Calculated properties

CCSD(T)//ωB97X-D3(BJ) predicts that the gas-phase dissociative electron attachment e⁻ + InH2(OiPr) → InH2⁻ + OiPr (remark: not checked against measurements) has a thermochemical threshold energy at 0 K of 2.12 eV.
ωB97M-V//ωB97X-D3(BJ) predicts that the gas-phase ion-pair formation e⁻ + SnMe2(CF3) → SnMe(CF3)⁻ + CH3⁺ + e⁻ (remark: not checked against measurements) has a thermochemical threshold energy at 0 K of 9.88 eV.
r2SCAN-D4//ωB97X-D3(BJ) predicts that the gas-phase dissociative ionization e⁻ + NMe3 → CH2NMe2⁺ + H + 2 e⁻ (parent molecule: trimethylamine) has a thermochemical threshold energy at 0 K of 9.37 eV.
ωB97M-V//ωB97X-D3(BJ) predicts that the gas-phase dissociative ionization e⁻ + SnMe3(SiMe3) → SnMe2(SiMe3) + CH3⁺ + 2 e⁻ (remark: not checked against measurements) has a thermochemical threshold energy at 0 K of 12.62 eV.
PBE0-D3(BJ)//ωB97X-D3(BJ) gives the gas-phase ion-pair formation e⁻ + RhCp(C2Me2) → Rh(C2Me2)⁺ + Cp⁻ + e⁻ (C2Me2: 2-butyne) (remark: not checked against measurements; a ground state's spin is unsure) a thermochemical threshold energy at 0 K of 8.98 eV.
ωB97M-V//ωB97X-D3(BJ) predicts that the loss of Cl⁻ from SnCl₂I on gas-phase electron attachment to leave neutral SnClI (remark: not checked against measurements) has a thermochemical threshold energy at 0 K of -1.57 eV.
ωB97M-V//ωB97X-D3(BJ) gives the gas-phase dissociative electron attachment e⁻ + InMe3(NH3) → InMe2(NH3)⁻ (as loosely held pieces) + CH3 (remark: not checked against measurements) a thermochemical threshold energy at 0 K of 1.95 eV.
PBE0-D3(BJ)//ωB97X-D3(BJ) predicts that the gas-phase dissociative ionization e⁻ + SnH2(OMe2) → SnH(OMe2)⁺ + H + 2 e⁻ (remark: not checked against measurements) has a thermochemical threshold energy at 0 K of 8.64 eV.
B2GP-PLYP-D3(BJ)//ωB97X-D3(BJ) gives the gas-phase dissociative electron attachment e⁻ + AlH2(hmds) → AlH2 + hmds⁻ (hmds: bis(trimethylsilyl)amido) (remark: not checked against measurements) a thermochemical threshold energy at 0 K of 2.23 eV.
r2SCAN-D4//ωB97X-D3(BJ) gives the gas-phase ion-pair formation e⁻ + V(SH) → V⁺ + SH⁻ + e⁻ (remark: not checked against measurements) a thermochemical threshold energy at 0 K of 7.99 eV.
B2GP-PLYP-D3(BJ)//ωB97X-D3(BJ) gives the gas-phase dissociative ionization e⁻ + BMeCl2 → BMeCl + Cl⁺ + 2 e⁻ (remark: not checked against measurements) a thermochemical threshold energy at 0 K of 18.02 eV.
PBE0-D3(BJ)//ωB97X-D3(BJ) gives the gas-phase ion-pair formation e⁻ + BCl2(OPh) → BCl(OPh)⁺ + Cl⁻ + e⁻ (remark: not checked against measurements) a thermochemical threshold energy at 0 K of 8.15 eV.